Computed values

Cs2Zn3SnP4 (Cm)
functional: r2SCAN+rVV10
formation energy: -0.43 eV/atom

YS2 (No. 12)
functional: hybrid DFT (HSE06)
κph(300 K) along a from HSE06 Boltzmann transport calculations: 9.33 W/mK
b-axis lattice thermal conductivity at room temperature (HSE06, phonon BTE): 7.48 W/mK
BTE-predicted c-direction phonon thermal conductivity κph at room temperature in HSE06: 8.01 W/mK
phonon MFP at 50% of cumulative κL at room temperature from the HSE06 Boltzmann transport equation: 35.0 nm
average lattice thermal conductivity without isotope scattering at room temperature from the Boltzmann transport equation using HSE06: 8.29 W/mK
τ_4ph⁻¹/τ_tot⁻¹ for heat-carrying phonons at room temperature (HSE06, Boltzmann equation): 4.0 %

orthorhombic Sr2ScGaO5, (100) surface
functional: DFT (r2SCAN)
remark: perhaps lowered by a distortion
surface energy: 1.26 J/m2

Ag2MnGeSe4 (I-4)
functional: DFT (r2SCAN)
lowest zone-centre optical mode frequency: 19 cm⁻¹

Bi4Nb2O11 (No. 2)
functional: DFT (r2SCAN)
calculated density: 8.02 g/cm^3
ΔE vs. competing phases: -2 meV atom⁻¹
cohesive energy: 5.14 eV/atom

Mg2VO3 (P-3m1)
functional: Meep, on r2SCAN+U with the gap of HSE06
wire-grid ER (193 nm): 2.2 dB
optical transmittance of the wire grid at a wavelength of 193 nm: 84 %

W2Mo3Si3 (Ibam), (010) surface
functional: DFT (r2SCAN)
electron work function: 4.06 eV

K2S3 (Cmc21), (111) surface
functional: DFT (r2SCAN)
surface energy: 0.24 J/m2

ZnIn2SiN4 (No. 121)
functional: DFT (r2SCAN)
calculated density: 6.18 g/cm^3
ΔE vs. competing phases: 66 meV atom⁻¹
cohesive energy: 4.23 eV/atom

ZnInON (P3m1)
functional: DFT (r2SCAN)
V/N: 13.9 A^3/atom

Ag2CuTaTe4 (No. 111)
functional: Boltzmann equation in r2SCAN+rVV10
anisotropy factor κ_lat(max)/κ_lat(min) at room temperature from the BTE with the r2SCAN meta-GGA: 1.32
lattice thermal conductivity along the least conductive direction at room temperature (BTE, r2SCAN): 2.57 W/mK
mean fractional phonon linewidth ⟨Γ/ω⟩ at room temperature from vdW-corrected r²SCAN: 2.0 %
mean κ_lat at room temperature obtained by solving the phonon Boltzmann equation with r2SCAN force constants: 2.84 W/mK

BaZnPF (No. 129)
functional: hybrid DFT (HSE06)
theoretical min. direct gap: 1.22 eV